DFT results

1. Cu2CoTi3S8 in R-3m, As at the S position (next to 1 Cu and 3 Ti), 1 out of 16: PBEsol substitution energy 1.84 eV
2. CsKNiC4N4 in C2/c, neutral K-site vacancy, supercell of 44 atoms: HSE03 calculated widest gap near the Fermi level 3.805 eV, net spin moment of the cell 1 μB, largest spin moment on one atom 0.474 μB
3. MgPt3O8 in R-3m: HSE06+D3(BJ) calculated widest gap near the Fermi level 2.353 eV, calculated gap between filled and empty levels 0.048 eV
4. Sn2Si2CGe3 in Cmm2, neutral C-site vacancy (next to 4 Sn), 32 atoms per supercell, pure elements as reference: optPBE-vdW (remark: doubtful: it includes the strain energy of another functional's geometry) formation energy -1.28 eV
5. V2GaC in R3m, (11-20) surface, 7.2 Å film: r2SCAN density of states within about 0.2 eV of the Fermi level 0.648 states/eV per atom
6. IrRh2Al3 in P4/mmm, (101) surface, 11.3 Å film: PBEsol surface energy 2.66 J/m²
7. Fe3O4 in Fd-3m, W substituting for Fe (4-fold site), 1 in 12: SOGGA11 (remark: doubtful: it includes the strain energy of another functional's geometry) substitution energy 0.44 eV
8. In5GaAs2Sb4 in C2, (100) surface, film thickness 20.1 Å: HISS electron affinity 4.29 eV
9. Sc6AlN7 in C2/m, (100) surface, 9.8 Å film: HSE06 ionization potential 4.06 eV
10. RuRh in P-3m1: r2SCAN density of states within about 0.4 eV of the Fermi level 1.160 states/eV per atom
11. InGa2AlSb4 in P-4m2, neutral In-on-Al antisite, 32-atom cell, from the pure elements: HSE06 (remark: doubtful: it includes the strain energy of another functional's geometry) formation energy 0.17 eV
12. V5S4 in I4/m, C substituting for S, 1 in 12: MACE-MPA-0 (machine-learned potential) substitution energy 1.66 eV
13. ordered Hf0.75Zr0.25N in P-6m2, neutral Hf-site vacancy (site 2 of 2), 32 atoms per supercell, pure elements as reference: PET-MAD-S 1.6 (machine-learned potential) formation energy 3.57 eV
14. ZrIrPt2 in P4/mmm, neutral interstitial N, supercell of 32 atoms: r2SCAN largest shift of a host atom 0.148 Å
15. Mg4In2N in I4_1/amd: PBEsol volume 18.1 Å³ per atom
16. AuAgF6 in R-3: HLE17 calculated widest gap near the Fermi level 0.457 eV, calculated gap between filled and empty levels 0.457 eV
17. cubic V3Si, Ru at the vanadium position, 1 out of 24: r2SCAN density of states within about 0.4 eV of the Fermi level 1.066 states/eV per atom
18. Nb2WCrC2 in P4mm, (110) surface, 4.4 Å film: HSE06 (remark: doubtful) density of states within about 0.2 eV of the Fermi level 0.456 states/eV per atom
19. LaNb2Al4 in I4/mmm, Ta at the Nb position, 1 out of 8: SCAN+rVV10 (remark: doubtful: it includes the strain energy of another functional's geometry) substitution energy 0.24 eV
20. TaNb2Si6 in C222: OFR2 volume 14.4 Å³ per atom
21. Ag4SiSe4 in Cm, Co substituting for Ag (site 2 of 3), 1 in 16: r2SCAN net spin moment of the cell 2.001 μB, largest spin moment on one atom 1.997 μB
22. K2CaMgAs2 in P-4m2, Si at the As position, 1 out of 8: r2SCAN substitution energy 2.85 eV
23. Pd2AuSn4 in R-3m, (10-11) surface, film thickness 11.2 Å: r2SCAN (remark: doubtful) work function 4.40 eV
24. RuCo2Cu in I-4m2, (100) surface, film thickness 5.3 Å: PBEsol density of states within about 0.2 eV of the Fermi level 1.502 states/eV per atom, spin polarisation near the Fermi level -32.69 %, largest spin moment on one atom 1.788 μB